compound, symmetry, functional, formation enthalpy [eV per atom]
V3N, P6322, PBEsol, -0.80
K2BaSiSe4, "I-42m, no. 121", PBEsol, -1.14
Co6Zn3Al2Ga, "Cmmm, no. 65", r2SCAN, -0.17
Co6NiTa2Si2, P3m1, r²SCAN+rVV10, -0.11